the NiZn (B2) structure at a richness in zinc of 1 was studied in our DFT code (PBE, five facets), where its share of {100} facets equals 23.4 %, its share of the leading facets equals 76.6 %, its spread of the work function equals 280 meV and its mean surface stress equals 1.80 N/m.
Within r2SCAN+rVV10, ordered Ba0.5Sr0.5F2 [P4/nmm] is found to have a volume of 18 Å³ per atom.
Be3BaO4 [P6_322] was studied in DFT-r2SCAN, where its formation energy equals -2.9 eV per atom.
Within optB86b-vdW, LiSbTeO6 [P312] is found to have a formation energy of -1.4 eV per atom.
Within band alignment in G0W0 (on r2SCAN's bands), a (001) slab of thorium oxysulfide (ThOS) [P4/nmm] is found to have an ionisation energy by G0W0 of 7.37 eV and an electron affinity by G0W0 at the most stable face of 4.79 eV.
Within our DFT code (PBEsol), SiC: 4H-SiC with 3 C and 1 H added, and 1 Si removed, in charge state +1, structure c3a26c is found to have an energy from the start of -0.38 eV.
Within DFT-r2SCAN, TiAlCsO4 [F-43m] is found to have a hole self-trapping energy of 0.48 eV and a depth of the self-trapped hole's level of 1.11 eV.
boron-doped silicon grown at 1000 °C with a dopant concentration of 10^19.8 cm⁻³ was studied in VASP (PBEsol) (remark: in holes, at the solubility limit), where its log10 of the doping limit per cm³ equals 19.91.